Simulation summary

Within transition-state theory on r²SCAN+rVV10 (no better than guessing on published processes), the initial uptake of Mo(CO)6 after the inhibitor iodoethane (100 Pa; a full layer wherever it stays) on W(110) (bare) against a-Si3N4 terminated by NH2 at 4.3 per nm² and NH at 4.3 per nm² (precursor supplied at 10 Pa) (remark: this method missed its lab check on sticking probabilities; first steps on ideal surfaces, not a film's selectivity; one patch of a glass that a learned potential made; the limits are for a further step that takes 1 s or no time; the slab has a lower form; this approach missed its lab check on selectivity; uptake on W(110) is rough) is found to have a lower bound on log10 of the ratio of uptake rates, W(110) to Si3N4, at 350 °C of -0.2 and an upper limit of the common logarithm of the uptake rate on W(110) divided by that on Si3N4, 350 °C of 2.4.